At the r²SCAN0 level, RbBrF6 (R-3m, no. 166) shows a theoretical lowest direct bandgap of 6.126 eV.